[GFN1-xTB (tight binding)] CSi2 (space group C2/m): near-Fermi-level density of states (DOS, window half-width ≈ 0.4 eV) = 0.104 states/eV per atom
[rSCAN] B₁₃C₂ (space group R3̄m, no. 166), neutral C_B center (next to 5 B and 1 C), 30 atoms per supercell (remark: doubtful: the average over energy may be far from the value at the Fermi level itself, and can even change the other way): near-Fermi-level density of states (DOS, window half-width ≈ 0.4 eV) = 0.137 states/eV per atom
[rev-vdW-DF2] TiMo3S8 (space group P-6m2), neutral Mo-on-S antisite (site 2 of 4), 36-atom cell: near-Fermi-level density of states (DOS, window half-width ≈ 0.4 eV) = 0.198 states/eV per atom
[PBEsol] ordered Si₁.₅Ge₀.₅C (space group I4̄m2, no. 119): near-Fermi-level density of states (DOS, window half-width ≈ 0.4 eV) = 0.206 states/eV per atom
[r2SCAN] RhO2 (space group P42/mnm), F substituting for O, 25% F (remark: doubtful: the average over energy may be far from the value at the Fermi level itself, and can even change the other way): near-Fermi-level density of states (DOS, window half-width ≈ 0.4 eV) = 0.500 states/eV per atom
[r2SCAN] GeCSn₁₄ (space group F4̄3m, no. 216): near-Fermi-level density of states (DOS, window half-width ≈ 0.4 eV) = 0.216 states/eV per atom, mixing energy relative to GeSn₇ and CSn₇ in the P4̄3m structure = 13.30 meV per atom
[PBE] Sc₃Ta₃Cd₂ (space group P4̄m2, no. 115), Nb_Ta center (next to 4 Cd, 4 Sc and 4 Ta), 1 out of 12: near-Fermi-level density of states (DOS, window half-width ≈ 0.4 eV) = 0.923 states/eV per atom
[vdW-DF-cx] LiFeP (space group P4/nmm, no. 129), Cu_Li center, doped with 12.5% copper: near-Fermi-level density of states (DOS, window half-width ≈ 0.4 eV) = 0.589 states/eV per atom
[PW91] hP12-WB₂ (space group P6₃/mmc, no. 194), Cl_B center (site 3 of 3), doped with 12.5% chlorine: near-Fermi-level density of states (DOS, window half-width ≈ 0.4 eV) = 0.368 states/eV per atom
[optB88-vdW] LaIrSi₃ (space group I4mm, no. 107): near-Fermi-level density of states (DOS, window half-width ≈ 0.4 eV) = 0.321 states/eV per atom
[PBEsol] PtCuTe₂ (space group P4/mmm, no. 123): near-Fermi-level density of states (DOS, window half-width ≈ 0.4 eV) = 0.516 states/eV per atom
[PBEsol] Heusler FeCo₂In, Pt_Co center, 1 out of 16 (remark: doubtful: the average over energy may be far from the value at the Fermi level itself, and can even change the other way): near-Fermi-level density of states (DOS, window half-width ≈ 0.4 eV) = 0.613 states/eV per atom, spin polarization P close to the Fermi level = -34.11 %
[r²SCAN+rVV10] cubic RuTe₂: near-Fermi-level density of states (DOS, window half-width ≈ 0.4 eV) = 0.418 states/eV per atom
[r2SCAN] Ta₂Si (space group I4/mcm, no. 140), neutral Nᵢ center, 24 atoms per supercell: near-Fermi-level density of states (DOS, window half-width ≈ 0.4 eV) = 0.507 states/eV per atom
[PBEsol] CrN (space group I4/mmm, no. 139), neutral V_N center, 32 atoms per supercell: near-Fermi-level density of states (DOS, window half-width ≈ 0.4 eV) = 0.735 states/eV per atom, spin polarization P close to the Fermi level = 2.46 %, total spin magnetic moment of the cell = 2.003 μ_B, maximum local spin moment = 2.180 μ_B
[SCAN] WVC₂ (space group Pmm2, no. 25), B_C center (next to 4 V and 2 W), doped with 25% boron: near-Fermi-level density of states (DOS, window half-width ≈ 0.4 eV) = 0.773 states/eV per atom
[LDA] CuPtAl6 (space group P4/mmm): near-Fermi-level density of states (DOS, window half-width ≈ 0.4 eV) = 0.368 states/eV per atom
[PBE] TiNb₄AlC₂ (space group P6̄m2, no. 187): near-Fermi-level density of states (DOS, window half-width ≈ 0.4 eV) = 0.683 states/eV per atom
[LDA] Si3C (space group P3m1), P substituting for C, 1 in 9: near-Fermi-level density of states (DOS, window half-width ≈ 0.4 eV) = 0.232 states/eV per atom
[PBE] Ti₄FeCo₃ (space group Im3̄m, no. 229): near-Fermi-level density of states (DOS, window half-width ≈ 0.4 eV) = 0.835 states/eV per atom, spin polarization P close to the Fermi level = 31.80 %, maximum local spin moment = 0.834 μ_B
[PBE] Hf₄C₃N (space group Pm3̄m, no. 221), Ti_Hf center (next to 6 C), 1 out of 16: near-Fermi-level density of states (DOS, window half-width ≈ 0.4 eV) = 0.198 states/eV per atom
[LDA] rutile-type IrO₂, neutral V_Ir center, 24 atoms per supercell: near-Fermi-level density of states (DOS, window half-width ≈ 0.4 eV) = 0.535 states/eV per atom
[PBE] CoPdNi (space group P3̄m1, no. 164): near-Fermi-level density of states (DOS, window half-width ≈ 0.4 eV) = 1.256 states/eV per atom, spin polarization P close to the Fermi level = -65.28 %, maximum local spin moment = 1.840 μ_B
[PBE] Hf₂ZrC₃ (space group P3̄m1, no. 164), Ti_Zr center, 1 out of 4: near-Fermi-level density of states (DOS, window half-width ≈ 0.4 eV) = 0.149 states/eV per atom
[PBE] ZrSiC₂ (space group Pmc2₁, no. 26), neutral V_Si center, 32 atoms per supercell: near-Fermi-level density of states (DOS, window half-width ≈ 0.4 eV) = 0.126 states/eV per atom
[LDA] CaInAl₂As (space group P3m1, no. 156), Si_Al center (4-fold site), 1 out of 12: near-Fermi-level density of states (DOS, window half-width ≈ 0.4 eV) = 0.371 states/eV per atom
[r²SCAN+SOC] Ca₂CuO₂Br₂, Se_Br center in a sheet, 1 out of 8: near-Fermi-level density of states (DOS, window half-width ≈ 0.4 eV) = 0.171 states/eV per atom
[PBEsol] Ni₂O₃ (space group R3̄c, no. 167): near-Fermi-level density of states (DOS, window half-width ≈ 0.4 eV) = 0.722 states/eV per atom, maximum local spin moment = 0.000 μ_B
[PBEsol] Hf9W4S (space group P63/mmc), neutral Hf-on-W antisite (next to 6 Hf and 6 W), 28-atom cell: near-Fermi-level density of states (DOS, window half-width ≈ 0.4 eV) = 0.835 states/eV per atom
[PBE+D3(BJ)] Nb2SSe3 (space group P3m1) (remark: doubtful): near-Fermi-level density of states (DOS, window half-width ≈ 0.4 eV) = 0.705 states/eV per atom
[LDA] Cu (space group Fm-3m), Mn substituting for Cu, 1 in 27: near-Fermi-level density of states (DOS, window half-width ≈ 0.4 eV) = 0.333 states/eV per atom, spin polarization P close to the Fermi level = -19.27 %, total spin magnetic moment of the cell = 3.466 μ_B, maximum local spin moment = 3.278 μ_B
[LAK] RuIr₂Si₆ (space group P3̄m1, no. 164), neutral Ru_Si center (next to 4 Ir), 36 atoms per supercell: near-Fermi-level density of states (DOS, window half-width ≈ 0.4 eV) = 0.392 states/eV per atom